Calculated properties

Compound  Symmetry  Method  Remark  Energy relative to the composition-weighted average of La$_4$Zr$_3$O$_{12}$ and La$_4$Si$_3$O$_{12}$ in their R$\bar{3}$ forms [meV/atom]
La4Zr2SiO12  R-3  r²SCAN  doubtful: the cell and its end members may not have kept one structure  18.36